First-principles data

LAK on r2SCAN geometries run on non-crystalline InGaZnO4 formed by cooling at 270 kelvin per picosecond, In atom (bonded to 6 O; to 5 O without the defect; 2.68 Å from the defect) at an O vacancy holding two H (charge +2; as one H on metal and a hydroxyl; the missing O was bonded to 3 Zn; nearest metals Zn at 1.8 Å, Zn at 2.2 Å, Zn at 2.5 Å, Zn at 3.2 Å and In at 3.7 Å) (remark: such values missed their lab check, which had only other elements; a learned potential made the glass) finished: quadrupole coupling C_Q of ¹¹⁵In = 209 MHz